Calculations on a top Zn atom (originally bonded to 5 F) carrying 1 NMe3 on (110) surface of ZnF2 (periodic surface cell, 1.65 nm² in area) with r²SCAN+rVV10 yield a Bader charge on Zn of 1.46 e, a total ligand charge from Bader analysis of 0.19 e, an outward displacement of the Zn atom of 0.35 Å, a smallest bond length linking the zinc atom to the surface of 2.06 Å and a remaining surface coordination of the Zn atom, ligands excluded of 5.